Calculated properties

## monoclinic HfO2 (P21/c), Ni on Hf's site, charge -1, spin 1/2, about C1 symmetry, nucleus: O with 1 Ni at 1.86 Å and 2 Hf at 2.05 to 2.06 Å, 1.86 Å from the atom with the most spin
hybrid DFT (HSE06) results
remark: the ground state is unsure
¹⁷O Fermi contact term: -7.61 MHz
b(¹⁷O) in A∥ = a + 2b: 7.77 MHz
nuclear quadrupole coupling constant of ¹⁷O: -6.41 MHz
quadrupolar asymmetry parameter η_Q: 0.37
N↑ − N↓ in the atom's Voronoi cell: -0.057 electrons
N_p↑ − N_p↓ in the atom's PAW sphere: -0.051 electrons

## a-GaZnO (Ga:Zn = 5:1), H atom (neighbours Ga at 1.55 Å (which has 3 O), Zn at 1.98 Å (3 O); nearest O at 2.44 and 2.56 Å; H at 2.29 Å) at an O vacancy holding two H (charge 0; as two H on metals; the missing O was bonded to 2 Ga and 2 Zn; nearest metals Zn at 1.8 Å, Ga at 2.0 Å, Ga at 2.1 Å, Zn at 2.3 Å and Ga at 3.3 Å)
HSE06 on r2SCAN geometries results
remark: such values missed their lab check, which had only other elements; a learned potential made the glass
²H quadrupolar coupling constant (C_Q): 0.089 MHz
η_Q: 0.07

## Si(100)-(2×1), with one Cl on each dimer atom, etch step (*Si)2(*SiCl)SiCl + H2O(g) → (*Si)2(*SiCl)Si(OH) + HCl(g) (H2O replacing Cl), 1.18 nm² cell
RPBE//r2SCAN+rVV10 results
remark: not checked against measurements
adsorption energy ΔE_ads of the unreacted species (more negative = more strongly bound): 0.31 eV
reaction energy from separated reactants to separated products: 0.09 eV
energy of reaction from infinitely separated reactants to surface-bound products prior to desorption: 0.86 eV
energy required to desorb the volatile reaction product: -0.77 eV

## dissociation of adsorbed CH2C(C)CH to adsorbed CH2CC and CH on the Ru(0001) surface with CN preadsorbed at a coverage of 3.9 nm⁻², surface cell area 1.02 nm²
r2SCAN+rVV10//rev-vdW-DF2 results
remark: not checked against measurements; the layer rearranges into a higher form than its reference, and a lower one may exist
ΔE of reaction with adsorbates at infinite separation: -0.47 eV

## low-density amorphous InGaZnO4 (5.24 g/cm³), O atom (bonded to 1 In, 1 Ga and 1 Zn at 1.87 to 2.11 Å), no defects, quench #4
r2SCAN with semicore states results
remark: such values missed their lab check; a learned potential made the glass
¹⁷O QCC (C_Q): 4.35 MHz

## H elimination step Mo(N(CH3)2)4(ad) → Mo(CH3NCH2)(N(CH3)2)3(ad) + H(ad) on Si-modified Mo(110) (14.3 Si adatoms/nm²), surface cell area 1.75 nm²
harmonic transition-state theory on rev-vdW-DF2 results
remark: this method missed its lab check on clean surfaces' barriers; an adsorbed state may be short-lived; the surface itself rearranges
log10 of the reverse rate constant in s⁻¹ at 300 °C, per site at unit coverages: -1.4

## N_O defect in a-Ga-Zn-O (Ga/Zn = 2/1), O site originally coordinated by two Ga at 1.81 and 1.88 Å and one Zn at 1.99 Å
DD-PBE0 results
remark: a learned potential made the glass; not checked against measurements, and a related check on crystals missed; one site in one model
reaction energy E_r for occupying the vacant O site from ½N2 (charge state going from 0 to -1, electron chemical potential at the CBM, negative if downhill): -0.77 eV
reaction energy E_r for occupying the vacant O site from ½N2 (charge state going from +2 to -1, electron chemical potential at the CBM, negative if downhill): -2.02 eV

## elementary step cyclo[CH(SiI3)CHCHCHCH]_ads → Cp_ads + SiI3_ads at the silicon-terminated TaSi2(10-12) surface
r2SCAN+rVV10//rev-vdW-DF2 results
remark: the same calculation in rev-vdW-DF2 missed its lab check
intrinsic activation energy of the surface step, from the adsorbed reactant: 1.14 eV
E_a,app (from the gas-phase reactant): -0.52 eV

## the reaction Al(C2H5)2(EtCp)* → Al(C2H5)(EtCp)* + C2H5* on Al/Co-terminated CoAl(110)
r2SCAN+rVV10//rev-vdW-DF2 results
remark: this method puts whole depositions too far uphill; the program warned about an electronic state; the slab's lower magnetic state isn't used
ΔE of reaction with adsorbates at infinite separation: -0.50 eV

## NiSi (Pnma), vacancy-mediated migration of zinc, replacing silicon, paired with a vacancy on the Si sublattice, b shortest and c longest axis, rich limits from elemental solids or vacancy formation energy falling to zero, secondary compounds ignored
PBEsol on r2SCAN geometries results
remark: the same calculation in r2SCAN missed its lab check; diffusion in real samples may be far faster
activation energy of diffusion with equilibrium vacancies, Ni-rich: 2.33 eV
activation energy of diffusion with equilibrium vacancies, Si-rich: 3.51 eV

## the gas-phase dissociative ionization e⁻ + AlCl2Br → AlCl2⁺ + Br + 2 e⁻
ωB97M-V//ωB97X-D3(BJ) results
remark: not checked against measurements
reaction threshold energy from thermochemistry at 0 K: 11.97 eV

## gas-phase reaction Si(NHMe)(OMe)3 → Si(OMe)3 + NHMe
PBE0-D3(BJ) results
initial-state Si-N bond length for the ligand that is lost: 1.693 Å
cumulative Wiberg-Mayer bond order of the leaving ligand to the remaining fragment: 0.86
relaxed bond stiffness (inverse compliance) of the bond being cleaved: 463 N/m
QTAIM charge of the leaving ligand in the reactant: -0.77 e
bond snapping energy (electronic, unrelaxed fragments): 457 kJ mol⁻¹

## near-interface Si dangling bond with two C and one N back-bonds at nitrided SiO2 on 4H-SiC(11-20), 0.6 Å into the 4H-SiC from interface 2, total charge 0, reaction: Si-H + H′2 → Si-H′ + HH′
hybrid DFT (HSE06) results
remark: one path at one site in one model; this method missed its lab check
energy of the initial state with respect to a lone neutral passivated site and a free H2 molecule: 0.73 eV
saddle-point energy measured from the neutral passivated site and a gas-phase H2 molecule at infinite separation: 2.83 eV
relative energy of the final state (zero = neutral passivated site alone + H2 gas): 0.19 eV

## ZrCl4 adsorbed on bare α-quartz SiO2(0001), closed by siloxane bridges, coverage 0.70 per nm², intact
rev-vdW-DF2//r2SCAN+rVV10 results
remark: not checked against measurements
energy of adsorption, negative when adsorption is favorable: -0.34 eV

## Pca2_1 HfO2(111) ferroelectric capacitor with Al(111) electrodes under short-circuit boundary conditions, 6 cation planes thick, fcc Al strained to fit the film, abrupt single-domain model, polarization counted from cubic fluorite, at the interface that the polarization points away from
r2SCAN+rVV10 results
remark: not checked against measurements
d(outermost film cations–first electrode plane): 3.13 Å
Δz_buckling (first electrode layer): 0.69 Å
net charge of the nearer electrode half by Bader partitioning, normalised to interface area: 2.85 e/nm²
avg. Bader charge, outermost film O: -1.44 e
maximum protrusion of film oxygen beyond the film's outermost cations: 1.15 Å

## dissociative electron attachment to gas-phase Hf(SH)2 forming SH⁻ and Hf(SH)
CCSD(T)//ωB97X-D3(BJ) results
remark: not checked against measurements
reaction threshold energy from thermochemistry at 0 K: 1.86 eV